Calculated properties

We ran r²SCAN+rVV10 on CsGeBr2F (Cm, No. 8) and found that its formation energy is -1.68 eV per atom.

We ran r2SCAN on ScCoGe3 (Cmmm) and found that its formation energy is -0.38 eV per atom.

We ran r2SCAN on PuCoSn intermetallic (P-62m, No. 189) and found that its formation energy is -0.30 eV per atom.

When indium telluride (In3Te) (Imma, No. 74) is calculated with r²SCAN+rVV10, the formation energy is -0.17 eV per atom.

When Mg4CuZn intermetallic (I422, No. 97) is calculated with r2SCAN, the formation energy is -0.09 eV per atom.

When rubidium lanthanum molybdenum oxide (Rb5LaMo4O16) (P2/m, No. 10) is calculated with r2SCAN, the formation energy is -2.44 eV per atom.

When Y2NiRu intermetallic (Amm2, No. 38) is calculated with r2SCAN, the formation energy is -0.32 eV per atom.

When Sr2NI (P63/mmc) is calculated with r²SCAN+rVV10, the formation energy is -1.35 eV per atom.

We ran r²SCAN+rVV10 on francium scandium bromide (Fr2ScBr5) (P4/mmm, No. 123) and found that its formation energy is -2.01 eV per atom.

We ran r²SCAN+U on Rb3U2O5F2 (Cmcm, No. 63) and found that its formation energy is -3.15 eV per atom.

When Ti5WGa4 (P4/mmm) is calculated with r2SCAN, the formation energy is -0.39 eV per atom.

When barium copper iron fluoride (Ba2Cu2FeF11) (P32, No. 145) is calculated with r²SCAN+U, the formation energy is -2.96 eV per atom.

We ran r2SCAN on Ti5Ge3N (P63/mcm, No. 193) and found that its formation energy is -1.05 eV per atom.

We ran r2SCAN on PaFeSi (Cmcm) and found that its formation energy is -0.47 eV per atom.

We ran r2SCAN on Li2MgPd2ZnGa2 (P-4m2) and found that its formation energy is -0.54 eV per atom.

We ran r2SCAN on rubidium lithium zinc fluoride (Rb3Li2ZnF9) (P-3m1, No. 164) and found that its formation energy is -2.58 eV per atom.

We ran r²SCAN+rVV10 on AgTe2Se (I4mm) and found that its formation energy is -0.01 eV per atom.

When Ba2Au2Bi3 intermetallic (C2/m, No. 12) is calculated with r²SCAN+rVV10, the formation energy is -0.66 eV per atom.

When barium palladium bromide (BaPdBr5) (C2/c, No. 15) is calculated with r²SCAN+rVV10, the formation energy is -1.27 eV per atom.

We ran r2SCAN on Ca4Zn3Al (R-3m) and found that its formation energy is -0.23 eV per atom.

When nickel vanadium telluride (NiVTe2) (Pmna, No. 53) is calculated with r²SCAN+rVV10, the formation energy is -0.41 eV per atom.

When Y8CSe3S3 (R-3m, No. 166) is calculated with r2SCAN, the formation energy is -1.83 eV per atom.

We ran r2SCAN on Y4RhZn2Al (R-3m) and found that its formation energy is -0.54 eV per atom.

When Pt5In (Cmmm) is calculated with r2SCAN, the formation energy is -0.28 eV per atom.